Computed values

r2SCAN gives the barium niobium oxide Ba4Nb4O11 (space group No. 123) a magnetic moment of 0.0 μ_B/atom.
r²SCAN+U+rVV10 gives the manganese iron tungsten oxide Mn2FeWO6 (space group No. 1) a magnetic moment of 0.0 μ_B/atom.
r2SCAN predicts that the aluminum tantalum oxide Al2TaO5 (space group No. 14) has a magnetic moment of 0.0 μ_B/atom.
r2SCAN gives W4Zn3 (space group P321) a magnetic moment of 0.0 μ_B/atom.
r2SCAN predicts that the tantalum iron silicide Ta3Fe2Si (space group No. 5) (remark: the magnetic order is undecided) has a magnetic moment of 0.2 μ_B/atom.
r2SCAN predicts that ZrCoPdIn intermetallic (space group No. 216) has a magnetic moment of 0.0 μ_B/atom.
r2SCAN predicts that the strontium tin selenide SrSn2Se5 (space group No. 2) has a magnetic moment of 0.0 μ_B/atom.
r2SCAN gives the cobalt indium nitride Co6InN3 (space group No. 8) (remark: the magnetic order is undecided) a magnetic moment of 0.0 μ_B/atom.